{"compound": "Ta2O5", "space_group": "Pbam", "method": "HSE06@PBE", "calculated band gap [eV]": 4.80, "experiment": "Ta2O5 (orthorhombic): band gap = 4.1 eV"}
{"compound": "antifluorite Li2S", "system": "(1 1 0) surface plane, slab thickness = 6.0 Å", "method": "r2SCAN", "electron affinity [eV]": 1.88}
{"compound": "FeNi2", "space_group": "I4/mmm", "system": "(1 1 0) surface plane, slab thickness = 8.9 Å", "method": "PBE", "remark": "doubtful", "spin polarisation near the Fermi level [%]": -69.82}
{"compound": "Mg6SnAs", "space_group": "Amm2", "system": "neutral Va_Mg center (next to 2 As and 10 Mg), 32-atom supercell", "method": "LDA", "density of states within about 0.4 eV of the Fermi level [states/eV per atom]": 0.353}